Calculated properties

Task: estimate the r2SCAN ΔSCF on r2SCAN+rVV10 geometries result for a C atom (in C7H10Ru; bonded to 2 H and 2 C) of the adsorbed product of the step Si-H* + Ru(EtCp)(dmpd) → Si-Ru(EtCp)* + Hdmpd (dmpd = 2,4-dimethylpentadienyl) on Si(100)-(2×1) with two H atoms per dimer, one at each end (0.85 nm⁻² coverage) (remark: its lab check passed, but had no case like this; the product may have lower forms).
Answer: E_B(C 1s) (adsorbate-free surface E_vac = 0, calibrated to one experimental line) 290.21 eV

Q: What does r2SCAN ΔSCF on r2SCAN+rVV10 geometries give for a C atom (in C9H17N2O3Zr; bonded to 2 H, N and O) of the adsorbed product of the step O-Zr(C5H5)(NMe2)2* + O3 → O-Zr(C5H5)(NMe2)(NMeCH2-OOOH)* (earlier: ZrCp(NMe2)3 binds at O-H and loses NMe2 as HNMe2) on α-cristobalite SiO2(101) with 4.9 single silanols per nm² (coverage 0.61 per nm²) (remark: its lab check passed, but had no case like this; the product may have lower forms)?
A: The E_B(C 1s) (adsorbate-free surface E_vac = 0, calibrated to one experimental line) is 292.65 eV.

Task: estimate the PBEsol ΔSCF on r2SCAN+rVV10 geometries result for a C atom (bonded to 3 H and C) of intact adsorbed EtSH on pristine GaAs (110) facet (0.74 nm⁻² coverage) (remark: its lab check passed, but had no case like this).
Answer: E_B(C 1s) (adsorbate-free surface E_vac = 0, calibrated to one experimental line) 290.30 eV

Q: What does HSE06 ΔSCF on r2SCAN+rVV10 geometries give for a C atom (in C5H7O2, which has no bond to the surface; bonded to 3 H and C; one of 2 alike) of reacted acetylacetone (enol) (split into C5H7O2 (with no bond to the surface) and H (on N)) on (0001) surface of β-Si3N4 with NH2 and NH coverages of 6.0 and 6.0 nm⁻² (0.67 nm⁻² coverage) (remark: its lab check passed, but had no case like this; other products may be lower)?
A: The E_B(C 1s) (adsorbate-free surface E_vac = 0, calibrated to one experimental line) is 288.95 eV.

Task: estimate the PBEsol ΔSCF on r2SCAN+rVV10 geometries result for a C atom (bonded to 3 H and C) of intact adsorbed EtI on amorphous HfO2 with 6.7 OH per nm² (coverage 0.84 per nm²) (remark: its lab check passed, but had no case like this; one small patch, and a learned potential made the glass).
Answer: E_B(C 1s) (adsorbate-free surface E_vac = 0, calibrated to one experimental line) 289.82 eV

Task: estimate the PBEsol ΔSCF on r2SCAN+rVV10 geometries result for a C atom (bonded to 3 H and N; C-N 1.45 Å; one of 4 alike) of intact adsorbed ZrCp(NMe2)3 on Ir(111) surface with a 1/4 ML (2×2) oxygen overlayer in fcc hollow sites (0.98 nm⁻² coverage) (remark: its lab check passed, but had no case like this; the hole is probably overscreened in this small cell; a charge-transfer final state, so the main line may lie higher).
Answer: binding energy of the C 1s photoemission line (zero at the Fermi level, calibrated using one measured line) 285.36 eV

Task: estimate the r2SCAN ΔSCF on r2SCAN+rVV10 geometries result for a C atom (bonded to 2 O, and to Co of the surface) of intact adsorbed CO2 on CoSi2(111) (bare, Si-Co-Si termination) (0.91 nm⁻² coverage) (remark: its lab check passed, but had no case like this).
Answer: binding energy of the C 1s photoemission line (zero at the Fermi level, calibrated using one measured line) 286.62 eV

Task: estimate the RPBE ΔSCF on r2SCAN+rVV10 geometries result for a C atom (bonded to 3 H and C; one of 2 alike) of intact adsorbed tricarbonyl(2,3-dimethylbutadiene)ruthenium on pristine RuAl (110) facet (1.00 nm⁻² coverage) (remark: its lab check passed, but had no case like this; at best metastable, as a reacted form is lower; the hole is probably overscreened in this small cell; a charge-transfer final state, so the main line may lie higher).
Answer: binding energy of the C 1s photoemission line (zero at the Fermi level, calibrated using one measured line) 284.85 eV

Q: What does r2SCAN ΔSCF on r2SCAN+rVV10 geometries give for a C atom (bonded to 3 H and N; one of 6 alike) of gaseous tris(dimethylamido)(isopropyl)tin (Sn(iPr)(NMe2)3) (isolated molecule)?
A: The E_B(C 1s) (E_vac = 0, calibrated to one experimental line) is 290.79 eV, the carbon 1s core-electron binding energy shift (ΔCEBE) from C bonded to 4 H in gaseous CH4 is -0.05 eV, the C 1s CLS in the initial-state approximation, relative to C bonded to 4 H in an isolated CH4 molecule is 0.85 eV and the C 1s BE shift due to final-state effects, referenced to C with 4 bonded H neighbors in CH4 vapor is -0.90 eV.

Task: estimate the PBEsol ΔSCF on r2SCAN+rVV10 geometries result for a C atom (in C3H7O; bonded to H, O and 2 C) of reacted acetone (turned into C3H7O (with H from the slab, on Ru)) on 1 ML H(fcc)/Ru(0001) (0.99 nm⁻² coverage) (remark: other products may be lower).
Answer: binding energy of the C 1s photoemission line (zero at the Fermi level, calibrated using one measured line) 286.16 eV

Q: What does RPBE ΔSCF on r2SCAN+rVV10 geometries give for a C atom (bonded to H, N and 2 C; C-N 1.45 Å, C-C 1.52 to 1.53 Å) of gaseous N,N'-diisopropylacetamidine (HiPr-amd) (one molecule in free space)?
A: The E_B(C 1s) (E_vac = 0, calibrated to one experimental line) is 290.70 eV and the carbon 1s core-electron binding energy shift (ΔCEBE) from C bonded to 4 H in gaseous CH4 is -0.14 eV.

Task: estimate the RPBE ΔSCF on r2SCAN+rVV10 geometries result for a C atom (in CF; bonded to F, and to 4 Mo of the surface) of reacted CF2 (split into CF (on Mo) and F (on Mo)) on clean (110) surface of molybdenum (0.89 nm⁻² coverage) (remark: its lab check passed, but had no case like this; other products may be lower).
Answer: binding energy of the C 1s photoemission line (zero at the Fermi level, calibrated using one measured line) 284.41 eV

Task: estimate the PBEsol ΔSCF on r2SCAN+rVV10 geometries result for a C atom (bonded to 3 H and C; one of 4 alike) of intact adsorbed SiH2(NEt2)2 on bare, unpassivated (001) surface of the C54 polymorph of TiSi2 (0.64 nm⁻² coverage) (remark: its lab check passed, but had no case like this; the thin slab distorts; the surface is metastable, as it has a lower form; partly dissociated, with a bond stretched by over 18%).
Answer: binding energy of the C 1s photoemission line (zero at the Fermi level, calibrated using one measured line) 284.95 eV

Q: What does r2SCAN ΔSCF on r2SCAN+rVV10 geometries give for a C atom (in C13H17HfO; bonded to 3 H and C; C-C 1.49 Å) of the adsorbed product of the step O-H* + Hf(MeCp)2Me(OMe) → O-Hf(MeCp)2(OMe)* + CH4 on hydroxylated α-Al2O3(0001) slab carrying 15.3 bridging OH groups per square nanometer of surface (0.73 nm⁻² coverage) (remark: its lab check passed, but had no case like this; the product may have lower forms)?
A: The E_B(C 1s) (adsorbate-free surface E_vac = 0, calibrated to one experimental line) is 288.52 eV.

Q: What does PBEsol ΔSCF on r2SCAN+rVV10 geometries give for a C atom (bonded to 3 H and C; one of 2 alike) of gaseous (diethylamino)trimethylsilane (SiMe3(NEt2)) (isolated molecule)?
A: The E_B(C 1s) (E_vac = 0, calibrated to one experimental line) is 290.23 eV and the carbon 1s core-electron binding energy shift (ΔCEBE) from C bonded to 4 H in gaseous CH4 is -0.61 eV.

Task: estimate the HSE06 ΔSCF on r2SCAN+rVV10 geometries result for a C atom (bonded to 3 H and C; one of 2 alike) of gaseous 1-methoxy-2-methyl-2-propanol (Hmmp) (one molecule in free space).
Answer: E_B(C 1s) (E_vac = 0, calibrated to one experimental line) 290.32 eV and carbon 1s core-electron binding energy shift (ΔCEBE) from C bonded to 4 H in gaseous CH4 -0.52 eV